Computed values

According to DFT (r2SCAN), an O atom (neighbours Zn at 2.00 Å (which has 4 O), Zn at 2.01 Å (4 O), In at 2.14 Å (5 O), In at 2.21 Å (4 O); 2.61 Å from the defect) at an O vacancy (charge +1; the missing O was bonded to 2 In and 2 Zn; nearest metals In at 2.0 Å, Zn at 2.1 Å, In at 2.5 Å, Zn at 2.6 Å and Zn at 3.4 Å) in amorphous In-Zn oxide (In:Zn = 1:5) (remark: a learned potential made the glass; it may ionize in a larger cell; this form is never the stable one in HSE06) has a spin-up minus spin-down s-electron count in the atomic PAW sphere of 0.007 electrons and a p-orbital spin population in the atom's PAW sphere of 0.055 electrons.

According to DFT (PBEsol), wurtzite AlN with Hf on 6.25% of the cation sites and compensating vacancies on 2.08% of the cation sites ((0001) film at -1% biaxial strain, one quasi-random Al44Hf3N48 cell) (remark: the same calculation in r2SCAN+rVV10 missed its lab check) has a thickness-extensional coupling factor squared, k_t² of 7.5 %.

At the HISS level, Ga on C's site in C in Fd-3m (net spin 1 μB at charge 0 and 0 μB at charge -1) shows a generalized coordinate change ΔQ, charge states 0/-1 of 0.57 amu^½ Å and a ΔR_max between charge states 0 and -1 of 0.05 Å.

According to DFT (r2SCAN), B at the coincidence interface of Rh(111) with N-terminated wurtzite AlN(000-1) (substituting on the most open Rh site, one solute atom per 0.75 nm², matched at 4:3 surface cells, rotated by 30°, AlN strained by -0.1% and -0.1%) (remark: not checked against measurements; an idealized interface, with no sites tried inside the AlN) has a segregation energy with respect to the interstitial solute in bulk Rh (negative if bound) of -0.13 eV.

At the RPBE//rev-vdW-DF2 level, SiF2I2(ads) → SiF2I(ads) + I(ads) on Si-terminated CoSi2(111) shows an apparent activation energy relative to the gas-phase reactant of 0.91 eV.

At the PBEsol ΔSCF on r2SCAN geometries level, a vacancy of La next to interstitial H in rhombohedral LaAlO3 in R-3c (charge -2, atom: Al with 6 O at 1.87 to 1.94 Å, 3.2 Å from the defect) (remark: such values missed their lab check, which had only other elements) shows an Al 2p XPS chemical shift relative to the defect-free host of -0.21 eV.

At the DFT (LDA) level, monolayer NbOBr2 (NbOI2 type) (at +1% biaxial strain, in a form with the cell's two metals shifted opposite ways, on the polar form's lattice) (remark: not checked against measurements) shows a ΔE relative to the polar phase of 3.38 meV per 8-atom cell.

At the r2SCAN+rVV10 level, lutetium and tantalum co-doped tetragonal-phase Hf0.5Zr0.5O2 (P42/nmc), at 12.5% and 12.5% of cation sites, respectively (0 GPa, Hf12Zr12Lu4Ta4O64 quasirandom supercell, single configuration) shows an effective coordination number (ECN) of Lu of 7.6, an average bond distance of Lu to its bonded neighbors of 2.276 Å, an effective coordination number (ECN) of Hf of 6.8, an average bond distance of Hf to its bonded neighbors of 2.145 Å, an effective coordination number (ECN) of Zr of 6.6 and an average bond distance of Zr to its bonded neighbors of 2.149 Å.

According to r2SCAN+rVV10, vacancy-compensated Fe-doped Hf0.5Zr0.5O2 (monoclinic, P21/c) with 12.5% Fe on cation sites and 3.12% vacancies on O sites (0 GPa, Hf14Zr14Fe4O62 quasirandom supercell, single configuration) (remark: not checked against measurements) has a mean electronic dielectric constant of 4.86.

At the DFT (r2SCAN) level, the intrinsic-type stacking fault on the (111) plane of SiC in F-43m, cubic (p-type, carrier concentration 2×10²⁰ cm⁻³) shows an expansion normal to the fault plane of 0.019 Å.

According to scalar-relativistic CCSD(T), a two-atom system of uncharged Al and Co in free space (ΔE = E_pair − ΣE_atom, lowest electronic state identified) (remark: not checked against measurements) has an interaction energy at a separation of 0.15 Å of 11781.0 eV, an interaction energy at a separation of 0.2 Å of 6740.7 eV, an interaction energy at a separation of 0.25 Å of 4306.1 eV, an interaction energy at a separation of 0.3 Å of 2826.3 eV, an interaction energy at a separation of 0.35 Å of 1901.4 eV and an interaction energy at a separation of 0.4 Å of 1324.0 eV.

At the RPBE on r2SCAN+rVV10 geometries level, one palladium atom on free-standing monolayer 1H-MoSe2 with a vacancy of one molybdenum and three of its selenium neighbours (cut from the upper face) (remark: not checked against measurements; leaving the opening costs more) shows a permeation barrier through the sheet from the upper side, relative to the adsorption site where the atom lands of 0.65 eV and a crossing barrier from the lower face to the upper face, with the landed adatom as initial state of 0.00 eV.